## Rb4CaCd3Cl12 in Im-3m
SevenNet-l3i5+D3(BJ) (machine-learned potential) results
remark: doubtful: the cell and its end members may not have kept one structure
enthalpy of mixing ΔH_mix from the Pm3̄m end members RbCaCl₃ and RbCdCl₃: 1.762 meV per atom